At the r2SCAN+rVV10 level, Li₃NbO₄(100) [I4̄3m] on top of Ga₂O₃(100) [C2/m] shows an ideal work of separation of 1.70 J/m^2, a d_min (film–substrate) of 1.96 Å and an interface dipole of -1.02 eV.
According to HSE06, Te in place of Ge at the interface of NiGe(010) on Ge(001) (1.55×10¹⁴ per cm²) (remark: a lone dopant may differ; an idealized interface; the same calculation in r2SCAN failed its lab check) has an electron Schottky barrier height of 0.30 eV and a Schottky barrier height for holes of 0.45 eV.
At the dielectric-dependent PBE0 level, amorphous Al0.6Sr0.4O1.3 on InAs (remark: a learned potential made the glass; this method failed its lab check) shows a theoretical gate dielectric bandgap of 6.157 eV.
According to r2SCAN+rVV10 with HSE06 band edges, the Cu₂MgSiS₄(010) [Pmn2₁]/InGaSb₂(100) [P4̄m2] [zincblende (110)] heterointerface has a hole barrier from the film into the substrate of -1.43 eV and an electron barrier from the substrate into the film of 1.56 eV.
According to r2SCAN+rVV10, Pt(111)/TeO₂(101) (remark: this method failed a lab check: a work of adhesion's change between two substrates) has an ideal work of separation of 0.92 J/m^2, a work of adhesion (capped at twice the metal surface energy) of 0.92 J/m^2 and a contact angle of 124 deg.
According to r2SCAN+rVV10 with HSE06 band edges, the Au₂O₃(110) [Fdd2]/LaCuOS(001) [P4/nmm] heterointerface has a hole barrier from the film into the substrate of -0.56 eV and an electron barrier from the substrate into the film of -0.91 eV.
At the r2SCAN+rVV10 with HSE06 band edges level, a HfSSe/MoₓW₁₋ₓSe₂ (x = 0.5) van der Waals heterostructure (remark: this method failed a lab check: barrier for holes) shows a hole barrier from the bottom layer into the top layer of 0.730 eV.
According to HSE06, P-4m2 InGaSb2(112) [zincblende (110)] on I-42d CuInTe2(110), fit 2 (remark: not checked against measurements) has a hole barrier from the film into the substrate of 0.43 eV and an electron barrier from the substrate into the film of -0.29 eV.
At the r2SCAN+rVV10 level, Cu(111)/Mo-terminated Mo₃Si(001) shows an ideal work of separation of 3.25 J/m^2, a work of adhesion (capped at twice the metal surface energy) of 3.25 J/m^2, a contact angle of 41 deg and an interfacial distance of 1.62 Å.
At the r2SCAN+rVV10 with HSE06 band edges level, the ScAl₃N₄(010) [Cm] [wurtzite (11-20)]/Al₄C₃(0001) [R3̄m] heterointerface shows a hole barrier from the film into the substrate of -1.32 eV and an electron barrier from the substrate into the film of 1.58 eV.
According to HSE06 with r2SCAN's spin-orbit shift, HfNBr on MoTe2 has a theoretical band gap Eg of the bottom layer of 1.367 eV and a theoretical band gap Eg of the top layer of 2.972 eV.
According to r2SCAN+rVV10, Zr(0001) [P6₃/mmc] on top of Cu₂WS₄(001) [I4̄2m] has a d_min (film–substrate) of 2.50 Å and an interface dipole of -0.42 eV.
At the r2SCAN with HSE06 band edges level, the interface between Hf₂Si and AlN(0001̄) (remark: this method failed its lab check) shows a Schottky barrier to the conduction band of 1.88 eV and a Schottky barrier to the valence band of 3.73 eV.
At the r2SCAN+rVV10 level, ThSe(100) [Fm3̄m] on top of Hf₂N₂S(0001) [P3̄m1] shows a d_min (film–substrate) of 2.38 Å and an interface dipole of -1.61 eV.
According to r2SCAN+rVV10 with HSE06 band edges, the Ca₂AsI(101̄4) [R3̄m]/Ca₄As₂O(001) [I4/mmm] heterointerface has a hole barrier from the film into the substrate of 0.02 eV and an electron barrier from the substrate into the film of 0.26 eV.
According to r2SCAN with HSE06 band edges, the interface between La and 6H-SiC(0001) (remark: this method failed its lab check) has a Schottky barrier to the conduction band of 0.94 eV and a Schottky barrier to the valence band of 1.97 eV.
According to r2SCAN+rVV10, Be(101̄0) [P6₃/mmc] on top of ZrO₂(100) [Pca2₁] has a d_min (film–substrate) of 1.61 Å and an interface dipole of 0.44 eV.
According to r²SCAN, the interface between Nb₃Ga and Si(111) has an interface energy of -0.04 J/m^2.
At the HSE06+SOC level, the InₓAl₁₋ₓN (x = 0.125)/AlₓGa₁₋ₓN (x = 0.5) heterojunction on GaN(0001) (remark: this method failed a lab check: barrier for holes) shows a hole barrier from the first layer into the second layer of -0.161 eV.
At the r2SCAN with HSE06 band edges level, the interface between Ir₂Si and Si(110), with In segregated at the interface (remark: this method failed its lab check) shows a Schottky barrier to the conduction band of 0.70 eV and a Schottky barrier to the valence band of 0.42 eV.
According to r2SCAN+rVV10, TiSi₂(010) [Cmcm] on top of YH₂(110) [Fm3̄m] has an ideal work of separation of 2.49 J/m^2, a d_min (film–substrate) of 1.98 Å and an interfacial contact potential of 1.86 eV.
According to r²SCAN, the interface between YIr₂ and GaN(0001̄) has an interface energy of 0.87 J/m^2.
At the r2SCAN+rVV10 with HSE06 band edges level, the Ta₂N(101̄0) [P3̄1m]/Sr₃SiO₅(110) [P4/ncc] interface (remark: this method failed a lab check: a barrier's change between two metals on one substrate) shows a Schottky barrier to the conduction band of 1.87 eV and a Schottky barrier to the valence band of 3.74 eV.
According to r²SCAN, amorphous Al₂O₃ with a crystalline V₃ZrN₄ overlayer, with 2 O/nm² at the interface (remark: a learned potential made the glass) has a workfunction of the detached gate metal of 4.471 eV and an unrelaxed work of separation of 2.655 J/m^2.